Calculated properties

| Compound | System | Theory | Theoretical HOMO-LUMO gap [eV] |
|---|---|---|---|
| t-LaNbO4 | Rh atom occupying a Nb lattice site (Rh_Nb), 1 in 8 | HSE06 | 2.735 |
| LiNbO3-type ZnPbO3 | - | SCAN | 0.087 |